Calculated properties

Task: estimate the HSE06 result for silver nickel gallium telluride (Ag<sub>2</sub>NiGa<sub>2</sub>Te<sub>5</sub>) (space group C2, no. 5).
Answer: ΔE<sub>f</sub> -0.4 eV/atom

Q: What does r²SCAN+rVV10 give for Mg2CdAs2 (space group Fdd2)?
A: The ΔE<sub>f</sub> is -0.5 eV/atom.